Simulation summary

A two-dimensional (2D) nanosheet of trigonal Pd₃P₂S₈ (palladium thiophosphate) (space group P-3m1, no. 164) (3 ML) was studied in PBE+D3(BJ), where its average distance from each atom to its closest neighbor equals 2.111 Å, its vertical height h between the lowest and highest atoms equals 23.34 Å and its avg. interlayer spacing equals 7.303 Å.